Compound, System, Method, Remark, Result
Cd substituting for Ti at the (11-21)[1-100] symmetric tilt grain boundary in hcp Ti, "one Cd atom per 0.25 nm² of boundary, pulled along its normal at 0 K with the lateral lattice held, 36-site bicrystal 5.1 Å across at its narrowest with boundaries 13 Å apart, strain counted from the clean bicrystal's length, tension positive", RPBE, "a lower structure of the boundary may exist; the cell's two boundaries interact; the boundary hardly binds this guest, so it's unlikely to reach this coverage", normal stress σ at a strain of 0% -0.7 GPa; normal stress σ at a strain of 3% 3.7 GPa; normal stress σ at a strain of 6% 7.2 GPa; normal stress σ at a strain of 9% 9.3 GPa; normal stress σ at a strain of 12% 10.8 GPa; normal stress σ at a strain of 12.75% 11.2 GPa
substitutional Ga at the Σ7 (321)[-111] symmetric tilt grain boundary in fcc Al, "areal density of 1 Ga per 0.30 nm² of interface, extension normal to the interface at 0 K, in-plane cell vectors frozen, 52-site bicrystal, minimum width 4.9 Å, interfaces 14 Å apart, strain relative to the Ga-free bicrystal length, tensile stress positive", RPBE, -, normal stress σ at a strain of 16.5% 7.3 GPa
the Σ5 (210)[001] symmetric tilt grain boundary in CsCl-type NiAl, "pulled along its normal at 0 K with the lateral lattice held, 88-site bicrystal 5.7 Å across at its narrowest with boundaries 14 Å apart, 450 eV cutoff, strain counted from the clean bicrystal's length, tension positive", RPBE, -, normal stress σ at a strain of 0% 0.1 GPa; normal stress σ at a strain of 3% 6.1 GPa; normal stress σ at a strain of 6% 10.1 GPa; normal stress σ at a strain of 9% 13.3 GPa; normal stress σ at a strain of 12% 15.7 GPa; normal stress σ at a strain of 13.5% 16.4 GPa
Σ3 (112)[1-10] STGB in IrAl (CsCl structure), "loading along the GB normal at 0 K, no Poisson relaxation, 40-site bicrystal cell, narrowest dimension 4.2 Å, GB separation 12 Å, cutoff 450 eV, strain from clean bicrystal length L_0, σ > 0 in tension", RPBE, not fully relaxed, normal stress σ at a strain of 14.25% 17.9 GPa; normal stress σ at a strain of 15% 16.2 GPa
the Σ7 (321)[-111] symmetric tilt grain boundary in fcc Cu, "pulled along its normal at 0 K with the lateral lattice held, 50-site bicrystal 4.4 Å across at its narrowest with boundaries 12 Å apart, 450 eV cutoff, strain counted from the clean bicrystal's length, tension positive", PBEsol, -, normal stress σ at a strain of 16.5% 17.7 GPa